SCAN run on monoclinic calcium manganese bromide (Ca₂MnBr₆) (C2/m, #12), freestanding sheet, layer number N = 1 finished: directionally averaged hole effective mass (harmonic mean) = 1.191 m_0, largest atomic spin magnetic moment = 4.529 μB
DFT-PBEsol run on CaCu9Cd2, (100) film, about 8 Å thick, with Zn for the outermost Cd finished: work function = 4.55 eV
DFT-HSE06 run on hexagonal PtPd₃ intermetallic (P6̄m2, #187), (112̄0) surface, 4.1 Å thick film finished: work function = 4.58 eV
DFT (LDA) run on Sn2Si3C2Ge3 (C2), Fe substituting for Sn, 1 in 6 (remark: doubtful: it includes the strain energy of another functional's geometry) finished: substitutional energy = 0.83 eV
DFT-r2SCAN run on cubic PtAg₃ intermetallic (Pm3̄m, #221), iron substitutional on platinum (FePt), 1 of 8 replaced (remark: doubtful: the run may have ended in a false, metastable or unconverged electronic or spin state) finished: substitutional energy = 1.47 eV
r²SCAN+rVV10 run on trigonal Ni₂AgIn intermetallic (P3̄m1, #164), (101̄0) surface, 5.8 Å thick film finished: work function = 4.26 eV
MACE-MPA-0 (machine-learned potential) run on cubic TaZrSrBaO₆ (F4̄3m, #216) finished: shear modulus (VRH average) = 38.94 GPa, Young's modulus (Voigt–Reuss–Hill average) = 107.6 GPa, highest Γ-point phonon frequency of the simulation cell = 680.8 cm-1, Poisson's ratio from the Hill-averaged bulk and shear moduli = 0.382, longitudinal wave velocity of the polycrystalline aggregate = 5.456 km s⁻¹, transverse elastic wave velocity in the polycrystal = 2.385 km s⁻¹
DFT-HSE06 run on BeZnCuGaS4 (I-4) finished: m_e* = 0.24 m_0
DFT-HSE06 run on Cr3Si4 (I4/mmm) finished: electronic density of states near the Fermi level (within about 0.4 eV) = 0.247 states/eV per atom
DFT-PBEsol run on Fe₄Pd₄Ni₅ intermetallic, thin film exposing the (100) face, ~9 Å thick, indexed on the ordered crystal's axes, outermost Fe replaced by Co finished: electronic density of states near the Fermi level (within about 0.2 eV) = 1.110 states/eV per atom, spin polarization near the Fermi level = -73.12 %, largest atomic spin magnetic moment = 3.155 μB
DFT-HSE06 run on tetragonal yttrium scandium gallium nitride (Y₂ScGaN) (P4/mmm, #123), neutral gallium monovacancy (VGa), supercell of 30 atoms finished: electronic density of states near the Fermi level (within about 0.4 eV) = 0.535 states/eV per atom
DFT-HSE06 run on orthorhombic NiAu₅Cu₆ intermetallic (Cmmm, #65) finished: calculated bandgap energy = 0.00 eV